crystal; method; remark; calculated insulator gap [eV]
interface between a-Si0.7P0.3O2.15 and GaN; dielectric-dependent PBE0; a learned potential made the glass; 9.37
interface between a-BScO3 and GaN; dielectric-dependent PBE0; a learned potential made the glass; 7.49
interface between a-LaO0.91N0.39 and GaN; dielectric-dependent PBE0; a learned potential made the glass; 2.80
interface between a-Al2Mg2O5 and GaN; dielectric-dependent PBE0; a learned potential made the glass; 6.59
interface between a-Al0.9In0.1O1.5 and 4H-SiC; dielectric-dependent PBE0; a learned potential made the glass; 6.05
interface between a-Ba2Ta2O7 and 4H-SiC; dielectric-dependent PBE0; a learned potential made the glass; 6.22
interface between a-Si0.7Al0.3O1.13N0.48 and 4H-SiC; dielectric-dependent PBE0; a learned potential made the glass; 6.60
amorphous BaO on GaN; dielectric-dependent PBE0; a learned potential made the glass; 3.70
interface between a-Al0.9Y0.1O1.09N0.27 and 4H-SiC; dielectric-dependent PBE0; a learned potential made the glass; 5.86
interface between a-Al0.8La0.2O1.5 and GaN; dielectric-dependent PBE0; a learned potential made the glass; 6.72
interface between a-Al0.5Si0.5O1.07N0.46 and GaN; dielectric-dependent PBE0; a learned potential made the glass; 6.42
interface between a-Si0.6Zr0.4O1.22N0.52 and 4H-SiC; dielectric-dependent PBE0; a learned potential made the glass; 5.31
interface between a-Ta0.6Ge0.4O1.67N0.42 and 4H-SiC; dielectric-dependent PBE0; a learned potential made the glass; 4.78
interface between a-P0.7Zr0.3O2.35 and 4H-SiC; dielectric-dependent PBE0; a learned potential made the glass; 8.22
amorphous Al0.5Ti0.5O1.5N0.17 on GaN; dielectric-dependent PBE0; a learned potential made the glass; 4.87
interface between a-Hf2La2O7 and GaN; dielectric-dependent PBE0; a learned potential made the glass; 5.77